DFT results

Formula & Case & Theory & Remark & Length of the new Ge-Si bond in the product [Å] & Length of the new H-Si bond in the product [Å] \\
\hline
(2×1) reconstruction of clean Si(001) & reaction GeH3SiH3(g) → GeH2SiH3* + H* (dissociative adsorption) at facing atoms of two dimer rows (bare Si and bare Si), 2.36 nm² supercell & r²SCAN+rVV10 & a state with two lone dangling bonds may have a lower, spin-polarized form & 2.38 & 1.49 \\